Mg4NiO5 [P-3m1], temperature: 300
functional: r2SCAN+U
remark: without scattering by spins
directionally averaged isotopically pure lattice thermal conductivity κ_lat at 300 K from the Boltzmann transport equation with r²SCAN+U: 24.37 W/m-K

rhombohedral Mg4VO5 [R-3m, rhombohedral], temperature: 300
functional: r2SCAN+U
remark: without scattering by spins
directionally averaged isotopically pure lattice thermal conductivity κ_lat at 300 K from the Boltzmann transport equation with r²SCAN+U: 28.26 W/m-K

orthorhombic Zn2Ni11O13 [Immm, orthorhombic]
functional: r2SCAN+U
remark: without scattering by spins
directionally averaged isotopically pure lattice thermal conductivity κ_lat at 300 K from the Boltzmann transport equation with r²SCAN+U: 23.93 W/m-K